formula & space group & system & functional & remark & result \\
\hline
W3Mo5 & P4mm & Fe substituting for Mo (site 2 of 4), 1 in 20 & r2SCAN+rVV10 & - & substitutional energy 0.74 eV \\
CuPt$_5$ & P4/mmm, No. 123 & neutral interstitial O, 24 atoms/cell & r2SCAN+D3(BJ) & - & density of states N(E) averaged over approximately E$_F$ ± 0.4 eV 1.213 states/eV per atom \\
Sr3PdGa3 & P-1 & neutral Ga vacancy (next to 2 Ga), 28-atom cell, from the pure elements & DFT-r2SCAN & - & formation enthalpy 1.14 eV \\
In$_2$PdSc (001) & Cmcm, No. 63 & 7.3 Å thick film & DFT (LDA) & - & density of states N(E) averaged over approximately E$_F$ ± 0.2 eV 0.699 states/eV per atom \\
Ba$_2$O (100) & P4/nmm, No. 129 & 5.1 Å thick film & DFT-HSE06 & - & calculated band gap 0.00 eV \\
In2PSb & I-42d & - & HISS & - & calculated minimum direct energy gap 1.027 eV; directionally averaged hole effective mass (harmonic mean) 0.142 m₀ \\
Mo$_3$NbS$_7$Se & Cm, No. 8 & neutral Mo-site vacancy (next to 5 S and 1 Se), 24-atom supercell, referenced to the pure elements & BEEF-vdW & doubtful: it includes the strain energy of another functional's geometry & formation enthalpy 5.58 eV \\
CoCuIrRh (11$\bar{2}$0) & P3m1, No. 156 & 5.3 Å thick film & PET-OMat-S (machine-learned potential) & - & surface formation energy 2.36 J/m2 \\
BaMgS$_2$ (001) & Pnma, No. 62 & 20.7 Å thick film & rev-vdW-DF2 & doubtful: it includes the strain energy of another functional's geometry & surface formation energy 0.71 J/m2 \\
MgRuNiGa & F-43m & (110) surface, 4.2 Å film & r2SCAN+rVV10 & - & work function Φ 3.87 eV \\
LaPt6Sb & P4/mmm & - & DFT-r2SCAN & - & density of states N(E) averaged over approximately E$_F$ ± 0.4 eV 0.416 states/eV per atom \\
Ge$_6$S$_3$Se$_2$Te & P1, No. 1 & - & rev-vdW-DF2 & doubtful & conduction-band effective mass 0.31 m₀ \\
HfZr3O & R-3m & Se substituting for O, 1 in 7 & DFT-r2SCAN & - & cell parameter a 6.504 Å; c lattice constant 7.969 Å; ⟨d⟩ from the doped site to its 6 NNs 2.545 Å; relative change in mean atomic volume 4.282 % \\
AgCoRu$_2$ (11$\bar{2}$0) & P3m1, No. 156 & 4.0 Å thick film & DFT-PBEsol & - & mean NN distance 2.439 Å; extent of the slab's atomic coordinates along the surface normal 2.924 Å; minimum interatomic distance 2.180 Å \\
Mo$_2$NbPt (110) & Ama2, No. 40 & 4.1 Å thick film & MACE-MPA-0 (machine-learned potential) & - & surface formation energy 2.37 J/m2 \\
Zr2TiNb3N6 & P3m1 & S substituting for N (site 3 of 6), 1 in 24 & N12 & doubtful: it includes the strain energy of another functional's geometry & substitutional energy 2.60 eV \\
vanadium(IV) selenide & P$\bar{6}$m2, No. 187 & 2D sheet, 1-layer & PBEsol+DMFT & - & highest long-lived on-site d-electron moment in the paramagnetic (PM) phase 0.618 μ_B; largest instantaneous d-shell moment m$_{inst}$ 1.866 μ_B; mass enhancement factor 1.658 \\
BaO$_8$Ta$_5$ & P4/m, No. 83 & neutral interstitial N, 28-atom supercell, referenced to the pure elements & DFT-HSE06 & doubtful: it includes the strain energy of another functional's geometry & formation enthalpy 0.08 eV \\
IrMnMoSi (110) & F$\bar{4}$3m, No. 216 & 6.3 Å thick film & TM & doubtful & net spin moment 0.62 μB/atom \\
BaF$_6$GaNa & P312, No. 149 & neutral interstitial Cu, 27 atoms/cell & DFT-r2SCAN & - & calculated energy of the lowest unoccupied state relative to the highest occupied state 1.070 eV \\
ReFeP & Pnma & (010) surface, 3.7 Å film & DFT-PBEsol & - & density of states N(E) averaged over approximately E$_F$ ± 0.2 eV 1.194 states/eV per atom; spin polarization near the Fermi level -46.94 %; largest local spin magnetic moment μ$_{spin}$ 2.294 μ_B \\
TaIrCo4 & F-43m & Fe substituting for Co, 1 in 16 & DFT-PBEsol & - & density of states N(E) averaged over approximately E$_F$ ± 0.4 eV 1.304 states/eV per atom; spin polarization near the Fermi level -44.44 %; total magnetization of the cell 21.58 μ_B; largest local spin magnetic moment μ$_{spin}$ 2.181 μ_B \\
V$_{2}$GaC & P6$_{3}$/mmc, #194 & Cu atom occupying a Ga lattice site, 1 in 8 & DFT-PBEsol & - & substitutional energy 1.02 eV \\
AsLa$_4$PTe$_2$ & Pmm2, No. 25 & - & PET-OMAD-S (machine-learned potential) & - & average volume per atom 30.3 Å³ per atom \\